Simulation summary

K3Fe2P3O12 (C2/c, #15) by r2SCAN+U -> ⟨V_Bader⟩(K) 20.2 Å3, ⟨V_Bader⟩(Fe) 8.3 Å3, ⟨V_Bader⟩(P) 2.8 Å3, ⟨V_Bader⟩(O) 16.2 Å3
VSn2BaF8 (P-1, #2) by r2SCAN+U -> net magnetization 0.25 μB per atom